DFT (r2SCAN) predicts that Na₃YC₃O₉ (Ama2, No. 40) has a sodium phonon band centre of 192 cm-1, an yttrium phonon band centre of 185 cm-1, a carbon phonon band centre of 1013 cm-1 and an oxygen phonon band centre of 503 cm-1.
r²SCAN+U gives CuCoP₂O₈ (P2₁/m, No. 11) a copper phonon band centre of 267 cm-1, a cobalt phonon band centre of 236 cm-1, a phosphorus phonon band centre of 609 cm-1 and an oxygen phonon band centre of 515 cm-1.
r²SCAN+U predicts that CrMgBO₄ (Pnma, No. 62) has a magnesium phonon band centre of 329 cm-1, a chromium phonon band centre of 330 cm-1, a boron phonon band centre of 805 cm-1 and an oxygen phonon band centre of 541 cm-1.
r²SCAN+rVV10 gives GeP₂Se₆ (R3, No. 146) a germanium phonon band centre of 148 cm-1, a phosphorus phonon band centre of 366 cm-1 and a selenium phonon band centre of 134 cm-1.